Calculated properties

Ag₂NiSn (P4/nmm, no. 129), -1.5% biaxial strain in the (001) plane / DFT (PBEsol) / volume: 16.0 Å3/atom
Al2TaNbO8 (Cm), +3.6% biaxial strain in the (001) plane / PET-MAD-S 1.6 (machine-learned potential) / volume: 12.4 Å3/atom
AgSbSe2 (P3m1), at 2 GPa / DFT-LDA / volume: 27.0 Å3/atom
AgCu2Sn (Amm2) / optB88-vdW / volume: 16.4 Å3/atom
Sc5AlN6 (P-6m2) / DFT (PBEsol) / volume: 12.6 Å3/atom
PbGe (P63mc), +0.75% biaxial strain in the (11-20) plane / rVV10 / volume: 34.8 Å3/atom
Ba₄PbTi₅O₁₅ (P4/mmm, no. 123), -1.5% uniaxial strain along [110] / MACE-MPA-0 (machine-learned potential) / volume: 12.9 Å3/atom
ScAlN2 (P4/mmm) / DFT (PBEsol) / volume: 9.9 Å3/atom